At the r²SCAN level, hexagonal OsAl2 (space group P6222, No. 180) shows a shear modulus G of 127 GPa and a Young's modulus of 316 GPa. At the optB86b-vdW level, monoclinic germanium(II) selenide (GeSe) (space group P21/m, No. 11) shows a formation energy per atom of -0.2 eV atom⁻¹. Experiment gives GeSe (Pnma) a formation enthalpy of -50.3 kJ/mol (298.15 K, fluorine combustion calorimetry).